Simulation summary

## Hf2Mo2CN3 (space group P4/mmm)
GGA-PBEsol results
volumetric mass density: 11.65 g/cm3
average distance from each atom to its closest neighbor: 2.195 angstrom
lattice parameter along the a axis: 4.390 angstrom
lattice parameter c: 4.460 angstrom
mean bond length between the Mo site and its 6 nearest neighbours: 2.207 angstrom